Na2ScCrSe4 (space group P2/m), spins parallel
functional: HSE06 hybrid DFT
computed VBM–CBM gap: 1.35 eV

monoclinic Pb4SSeTe2 (space group P2/m)
functional: GFN1-xTB (tight binding)
atomic volume: 27.1 Å^3/atom